clean Al(111) surface, Cl atom (in Cl5Si2; bonded to Si, and to Al of the surface) of reacted Si2Cl6 (split into Cl5Si2 (on Al) and Cl (on Al)), adsorbed at a surface density of 0.91 × 10¹⁴ per cm²
functional: r2SCAN+rVV10
remark: other products may be lower
Cl–Si bond length: 2.19 Å
r(Cl_ads–Al_surf): 2.61 Å
z coordinate relative to the highest non-hydrogen atom of the slab without adsorbate: 2.7 Å

amorphous Ga-Zn oxide (Ga:Zn = 1:5), O atom (of a hydroxyl; neighbours Ga at 1.90 Å (which has 4 O), Zn at 2.19 Å (4 O), Zn at 2.41 Å (4 O); H at 0.991 Å; 0.99 Å from the defect) at interstitial H (charge +1; as a hydroxyl; nearest metals Zn at 2.4 Å, Ga at 2.5 Å, Zn at 2.6 Å, Zn at 2.6 Å and Zn at 2.8 Å)
functional: LAK with a full core hole on r2SCAN geometries
remark: such values missed their lab check; a learned potential made the glass; includes a lasting rearrangement of the glass
O K-edge XAS onset shift vs. the same atom in the defect-free structure: 1.09 eV
ΔE_centroid (O K-edge XAS, relative to the same atom without the defect): 1.02 eV

amorphous Ga-Zn mixed oxide with a molar Ga-to-Zn ratio of 2:1, O atom (neighbours Ga at 1.83 Å (which has 4 O), Ga at 1.85 Å (4 O), Zn at 1.97 Å (4 O)), sample 5, generated by quenching, no defect introduced
functional: r²SCAN
remark: not checked against measurements; a learned potential made the glass
initial-state O 1s core-level binding energy shift relative to the O average in the defect-free film: 0.06 eV

bare Mo(110) surface, ordered monolayer of the alcohol C4H10O (R-OH → RO* + ½ H2, R = butyl), areal density 3.58 nm⁻², 1-molecule supercell
functional: rev-vdW-DF2
remark: this kind of calculation missed its lab check; such tilts were far too large
θ_tilt of the chains (vs surface normal): 61 deg

alpha-Al2O3 (R-3c), interstitial Rh, charge +2, spin 1/2, about Ci symmetry, nucleus: O with 4 Al at 1.85 to 1.98 Å, 4.67 Å from the atom with the most spin, mean of 2 alike
functional: r2SCAN on HSE06 geometries
¹⁷O quadrupolar coupling constant CQ: 2.17 MHz
Voronoi spin population of the atom: 0.005 electrons

gaseous MgCp2(NH3)⁺, doublet, cation of: amminebis(cyclopentadienyl)magnesium
functional: ωB97X-D3(BJ)
ZPE: 5.583 eV

amorphous In-Zn mixed oxide with a molar In-to-Zn ratio of 2:1, O atom (of a hydroxyl; neighbours In at 2.21 Å (which has 5 O), In at 2.25 Å (6 O), In at 2.45 Å (6 O); H at 0.975 Å; 0.98 Å from the defect) at interstitial H (charge +1; as a hydroxyl; nearest metals In at 2.6 Å, In at 2.6 Å, In at 2.6 Å, In at 2.7 Å and Zn at 2.8 Å), 1 eV broadening, energies calibrated against the measured ZnO peak
functional: r2SCAN with a full core hole
remark: such values missed their lab check; a learned potential made the glass; includes a lasting rearrangement of the glass
X-ray absorption onset E_onset at the O K edge (0.25 Mb criterion): 533.03 eV
O K-edge absorption centroid position in the 528–548 eV window: 539.19 eV
energy position of peak 1 of 3 in the O K-edge X-ray absorption near-edge structure: 535.7 eV
O K-edge absorption peak energy (2nd of 3 peaks): 538.3 eV
E_peak (O K-edge absorption, peak 3 of 3): 546.1 eV

dissociation of adsorbed Ni(CO)4 into adsorbed Ni(CO)3 and CO on the Al/Ni-terminated NiAl(110) surface bearing 4.3 C2H5 per nm², A = 0.94 nm²
functional: harmonic transition-state theory on optB88-vdW//rev-vdW-DF2
remark: the same calculation in rev-vdW-DF2 missed its lab check on clean surfaces' barriers; the layer rearranges into a higher form than its reference, and a lower one may exist; may be too fast, as any rise to the separated fragments isn't counted
log10 k_fwd (s⁻¹) at 200 °C: 10.9
log10 k_fwd (s⁻¹) at 300 °C: 11.2
log10 k_fwd (s⁻¹) at 400 °C: 11.3

reaction N2H4* → 2 NH2* on Ir(211) precovered with 1.6 hfac per nm², 1.82 nm² cell, hfac: hexafluoroacetylacetonate
functional: rev-vdW-DF2
remark: this method missed its lab check on clean surfaces' barriers; any barrier to entering the layer is left out
transition-state energy relative to the gas-phase reactant: -2.50 eV

HCl adsorbed on Si-terminated IrSi(011) (axes b < a < c) with 12.7 F per nm² adsorbed beforehand, A = 1.57 nm²
functional: r2SCAN+rVV10//rev-vdW-DF2
remark: the same calculation in rev-vdW-DF2 missed its lab check on clean surfaces; the surface itself rearranges; the layer rearranges into a lower form than its reference; the layer has a lower arrangement that the search missed; the search may have missed a lower arrangement of the layer; may include a further rebuilding of the surface; the layer is metastable
energy of adsorption (negative = exothermic): -0.17 eV
change in adsorption energy relative to the clean surface (positive = weaker binding): 0.22 eV

vacancy on the C site near the SiO2-on-4H-SiC(1-100) interface, 0.2 Å into the 4H-SiC from interface 2, at a site bonded to 1 O + 3 Si, Fermi level at the VBM of 4H-SiC, against graphite
functional: r²SCAN
remark: one site in one model; the defect moves or rebonds away from this site; not checked against measurements
E_form(q = +2): -2.11 eV

SiHCl2 adsorbed on Ni/Si-terminated NiSi(111) precovered with 0.6 iPr-dad per nm², 1.54 nm² cell, iPr-dad: 1,4-diisopropyl-1,4-diazabutadiene
functional: r2SCAN+rVV10//rev-vdW-DF2
remark: the same calculation in rev-vdW-DF2 missed its lab check on clean surfaces; the clean surface's cell may differ in width
change in adsorption energy relative to the clean surface (positive = weaker binding): -0.16 eV

adsorbate-free rutile-type SnO2(110), ordered monolayer of the phosphonic acid C12H11O3P (R-PO(OH)2 → RPO3H* + H*, R = biphenyl-4-yl, H* on a surface anion)
functional: r2SCAN+rVV10 on rev-vdW-DF2 geometries
remark: this kind of calculation missed its lab check; sensitive to the slab's thickness; at one density or more, not every molecule is bonded to the surface; at one density or more, protons moved, so the layer isn't quite the equation's product; at one density or more, a proton has passed between the heads, so the equation gives their average form
packing density with the lowest energy per molecule among 2.33, 3.11 and 4.66: 2.33 molecules/nm²

the aqueous cleavage of the In-O bond of In(OH)2(H2O)-OSi(OH)3 (a cluster model of a silicate of In) by F⁻, 3 further explicit waters, etchant at 1 mol/L, a path on which the metal first binds the new group
functional: ωB97M-V/C-PCM//B3LYP-D4
remark: this method missed its lab check; includes the metal's uptake of water; the metal may hold too few waters; forms with a further bridge, which can be much lower, were left out
Gibbs free energy change from the separated reactants to the product complex at 25 °C: -42.3 kJ/mol

amorphous Ga-Zn oxide (Ga:Zn = 5:1), Zn atom (with a share of the trapped electrons; neighbours O at 2.00, 2.08 and 2.18 Å; nearest metal Ga at 2.51 Å; 2.6 Å from the defect) at interstitial H (charge -1; as a hydroxyl; nearest metals Ga at 2.4 Å, Ga at 2.6 Å, Zn at 2.6 Å, Ga at 2.7 Å and Zn at 2.9 Å)
functional: HSE06 on r2SCAN geometries
remark: such values missed their lab check; a learned potential made the glass; metals trap two of the electrons; includes a lasting rearrangement of the glass
⁶⁷Zn NMR quadrupolar coupling parameter C_Q: -23.6 MHz
asymmetry parameter η of the electric field gradient tensor: 0.74

HfO2, recoiling Hf atom, monoclinic baddeleyite structure, axes a < b < c, β = 99°, bonded to 7 O, 192-atom cell at 0 K, kicked along [-0.66 0.46 -1], 10° from pointing at a bonded neighbour, on a line that passes 0.4 Å from the O atom 2.2 Å ahead, one trajectory after a recoil of 61.6 eV
functional: r2SCAN molecular dynamics
PKA kinetic energy at t = 1043.43 fs: 0.04 eV

O interstitial near the Si(001) interface with HfO2, 0.5 Å into the amorphous HfO2 from interface 1, the upper (001) face of Si against HfO2, bonded to 1 Hf + 2 Si at charge 0, bonded to 1 Hf + 1 Si at charge -2
functional: TASK
remark: one site in one model; includes a wider rearrangement of the stack; its rebonding leaves an atom further out short of a bond; the defect moves or rebonds away from this site; not converged with the cell's size; the same calculation in HSE06 missed its lab check
effective correlation energy U (negative for negative-U behavior), charge state -1: -4.95 eV

TaI5* → TaI4* + I* step on Si-terminated TaSi2(10-12) at a CH3 precoverage of 6.5 nm⁻², A = 1.53 nm²
functional: harmonic transition-state theory on rev-vdW-DF2
remark: this method missed its lab check on clean surfaces' barriers; the surface itself rearranges; an adsorbed state may be short-lived; may be too fast, as any rise to the separated fragments isn't counted
log10 k_fwd (s⁻¹) at 200 °C: 9.6
log10 k_fwd (s⁻¹) at 300 °C: 10.1
log10 k_fwd (s⁻¹) at 400 °C: 10.5

a-Si:H (10% H, H12Si108 cell), reaction Si-H + CH3OH → Si-OCH3 + H2 of one molecule with one Si-H bond, at one 1.5 Å bond picked for a low transition state, with the attacked Si bonded to H at 1.50, Si at 2.32, Si at 2.36 and Si at 2.37 Å, and the leaving H to 1 Si, in the product
functional: r2SCAN+rVV10
remark: a learned potential made the glass
Si–O_mol distance at the attacked Si: 1.66 Å

Ni2Si (Pnma), Mg migration by the vacancy mechanism, on Ni's site, paired with a vacancy of Ni, axes b < a < c
functional: optB86b-vdW on r2SCAN geometries
remark: not checked against measurements; activation energies built on it missed their lab check
migration energy along [100]: 1.48 eV
upper bound on Em for in-plane migration in (001): 1.56 eV
upper-bound activation energy for migration in three dimensions: 1.82 eV
E_saddle,max (solute hops) − E_min (solute–vacancy pair): 1.34 eV

monoclinic ZrO2 (P21/c), La on Zr's site, charge +2, spin 3/2, about C1 symmetry, nucleus: Zr with 7 O at 2.03 to 2.33 Å, 9.43 Å from the atom with the most spin
functional: PBEsol on HSE06 geometries
remark: a lower, rearranged state exists; the isotropic part is numerically unsure by about 3 MHz; the isotropic part lacks core polarization
⁹¹Zr Fermi contact term A_iso: -1.70 MHz

Co(tmeda)Cl2 adsorbed on Co/Si-terminated CoSi(100) precovered with 6.4 Cl per nm², 1.56 nm² cell, tmeda: tetramethylethylenediamine
functional: RPBE//rev-vdW-DF2
remark: the same calculation in rev-vdW-DF2 missed its lab check on clean surfaces
energy of adsorption (negative = exothermic): 1.20 eV

zinc-blende GaAs (F-43m), As on Ga's site next to a vacancy of Ga, net spin 1 μB at charge 0 and 0 μB at charge -1
functional: r2SCAN + one-dimensional multiphonon theory with HSE06 coupling
remark: depends on the cell's size; from an extrapolated curve; near or past the s-wave limit, so it only shows fast capture; such values missed their lab check badly, and real capture can be far faster
hole-capture cross section of the -1 charge state at 300 K, direct multiphonon process: 9.1e-14 cm²

elemental silicon (#227), oxygen replacing silicon at the Shockley partial of 90° character, Burgers vector 1/6⟨112⟩, line along ⟨110⟩, glide plane (111), core structure: glide set, with the double-period reconstruction, one defect per 15.4 Å of line
functional: r²SCAN
shortest interatomic distance to O at the core in charge state 0: 1.67 Å
net atomic charge of O at the dislocation core from Löwdin population analysis, charge state 0: -0.78 e
core-centre distance of the minimum-energy site, charge 0: 1.1 Å
excess Voronoi volume, in the undecorated dislocation core, of the lowest-energy site for defect charge 0: 0.8 %

wurtzite Al0.67Sc0.33N(0001) capacitor with short-circuited Pt(111) electrodes, 8 cation planes thick, ordered alloy with zigzag chains of the rarer cation, fcc Pt strained to fit the film, abrupt single-domain model, with Sc in place of all the outermost cations at its top interface, polarized away from the top interface, at the interface that the polarization points away from
functional: r2SCAN+rVV10
remark: not checked against measurements
number of contacts from film N to electrode Pt, normalized by interface area: 14.5 per nm²
smallest interatomic separation between film-side N and electrode-side Pt: 2.06 Å
average length of interfacial contacts between N atoms of the film and Pt atoms of the electrode: 2.11 Å
number of contacts from film Sc to electrode Pt, normalized by interface area: 36.2 per nm²
smallest interatomic separation between film-side Sc and electrode-side Pt: 2.76 Å
average length of interfacial contacts between Sc atoms of the film and Pt atoms of the electrode: 3.25 Å

amorphous In-Zn mixed oxide with a molar In-to-Zn ratio of 1:5, Zn atom (neighbours O at 1.91, 1.94, 1.98 and 2.00 Å; nearest metal Zn at 2.87 Å; 5.08 Å from the defect) at an O vacancy with one H 2.0 Å away (charge 0; as H on metal; the missing O was bonded to 4 Zn; the metals nearest to the vacant site are Zn at 1.9 Å, Zn at 1.9 Å, Zn at 2.3 Å, Zn at 2.4 Å and Zn at 3.4 Å)
functional: HSE06 on r2SCAN geometries
remark: not checked against measurements; a learned potential made the glass; it may ionize in a larger cell; the isotropic part lacks core polarization; this form is never the stable one in HSE06
isotropic ⁶⁷Zn hyperfine coupling constant: 19.0 MHz
⁶⁷Zn hyperfine coupling Axx (smallest-magnitude principal value): 17.7 MHz
⁶⁷Zn hyperfine tensor eigenvalue of second-largest magnitude: 18.1 MHz
largest-magnitude principal value of the ⁶⁷Zn hyperfine tensor: 21.3 MHz

V-doped Ge (Fd-3m, 3.4×10²⁰ cm⁻³, 0.781 at.% substitutional V), periodic dopants in charge state q = 0, undoped lattice parameters from r2SCAN, w/o SOC, CB edge taken as Ec(L)
functional: r²SCAN
remark: not checked against measurements
V-projected weight of the conduction-band edge: 0.2 %
spin splitting at the bottom of the conduction band (E_minority − E_majority): 0.003 eV

Cl-terminated Si0.5Ge0.5(100)-(2×1) with one Cl per dimer atom, etch step (*Ge)2SiCl2 + Cl2(g) → (*Ge)SiCl3 + *GeCl (Cl2 breaking the Si-Ge back bond; once the site has reacted with 1 Cl2), Si site with initial bond lengths Si-Cl 2.03, 2.09 Å and Si-Ge 2.37, 2.43 Å, breaking the 2.43 Å bond, 1.22 nm² cell
functional: HSE06-D3(BJ)//r2SCAN+rVV10
remark: includes the strain of a crowded layer; its k-points omit Γ, so the gap may be too wide; one random arrangement of the alloy
calculated Eg of the thin slab before reaction, surface states included: 1.89 eV
pre-reaction highest occupied energy level of the slab with respect to vacuum: -6.58 eV
slab LUMO energy vs. vacuum before the reaction step: -4.69 eV
calculated thin-slab band gap including surface states at the transition state: 1.66 eV
calculated thin-slab band gap including surface states with the products adsorbed: 1.98 eV

clean β-Si3N4(0001) surface, Cl atom (bonded to Ta, and to Si of the surface; Cl-Ta 2.45 Å, Cl-surface Si 2.24 Å; one of 2 alike) of intact adsorbed TaCl5, adsorbed at a surface density of 0.67 × 10¹⁴ per cm²
functional: HSE06 ΔSCF on r2SCAN+rVV10 geometries
remark: not checked against measurements; the surface is metastable, as it has a lower form; partly dissociated, with a bond stretched by over 18%
EB(Cl 2p3/2) minus mean EB of the 5 Cl bonded to Ta in gaseous TaCl5: 0.10 eV

B diffusion into the Si-terminated ZrSi2(021) surface, axes c < a < b, 1.6 B atoms/nm², from its most stable site up to 2.58 Å deep to that 2.58 to 5.16 Å deep
functional: rev-vdW-DF2
remark: not checked against measurements; metastable, as a structure with a displaced host atom lies lower; the saddle leads to a state with a displaced host atom
overall barrier height excluding zero-point energy: 1.29 eV
ΔE_ZPE (transition state minus initial state): -0.01 eV
rate prefactor ν at 300 °C: 4.9e+12 s⁻¹

amorphous In-Ga mixed oxide with a molar In-to-Ga ratio of 1:5, O atom (bonded to 1 In and 3 Ga; 3.63 Å from the defect) at interstitial H (charge -1; as a hydroxyl; nearest metals Ga at 2.3 Å, Ga at 2.6 Å, In at 2.7 Å, Ga at 2.8 Å and Ga at 3.1 Å)
functional: HSE06 on r2SCAN geometries
remark: such values missed their lab check; a learned potential made the glass; metals trap two of the electrons, and in HSE06 such forms are almost never as stable as charge +1
C_Q (e²qQ/h) of ¹⁷O: 3.25 MHz

amorphous In-Ga-Zn oxide (In:Ga:Zn = 2:3:1), O atom (bonded to 2 In and 1 Ga; 2.91 Å from the defect) at an O vacancy with one H 4.2 Å away (charge -1; as H on metal; the missing O was bonded to 2 In and 2 Ga; the metals nearest to the vacant site are In at 1.6 Å, Zn at 1.8 Å, Ga at 1.9 Å, Ga at 3.1 Å and Ga at 3.6 Å)
functional: HSE06 on r2SCAN geometries
remark: such values missed their lab check; a learned potential made the glass; it may ionize in a larger cell; metals trap two of the electrons, and in HSE06 such forms are almost never as stable as charge +1
C_Q (e²qQ/h) of ¹⁷O: 5.32 MHz